Calculations on FrLiMgTeSe [C222<sub>1</sub>] with PBEsol yield a Voigt–Reuss–Hill shear modulus of 11.49 GPa, an isotropic Young's modulus in the Voigt–Reuss–Hill (VRH) scheme of 29.20 GPa, an isotropic Poisson ratio (VRH) of 0.271, a speed of sound (longitudinal, polycrystalline) of 2.708 km s⁻¹ and a transverse elastic wave velocity in the polycrystal of 1.518 km s⁻¹.